{"formula": "Ir(hfac)(CO)2 adsorbed on Ir(211) precovered with 5.5 H per nm²", "case": "1.82 nm² cell, hfac: hexafluoroacetylacetonate", "xc": "optB88-vdW//rev-vdW-DF2", "remark": "the same calculation in rev-vdW-DF2 missed its lab check on clean surfaces", "chemisorption or physisorption energy (negative if bound) [eV]": -2.79}
{"formula": "N2H4 adsorbed on Mo(110) precovered with 3.6 PF3 per nm²", "case": "1.12 nm² cell", "xc": "RPBE//rev-vdW-DF2", "remark": "the same calculation in rev-vdW-DF2 missed its lab check on clean surfaces", "chemisorption or physisorption energy (negative if bound) [eV]": -1.35, "coverage-induced change in adsorption energy from the clean surface (positive if weaker) [eV]": -0.44}